| Compound | Case | Method | Largest C-O bond length inside the adsorbate [Å] | C-H bond length of the adsorbed species [Å] |
|---|---|---|---|---|
| MoO2(acac)(ads) on Mo(321) | acac: acetylacetonate | rev-vdW-DF2 | 1.41 | 1.15 |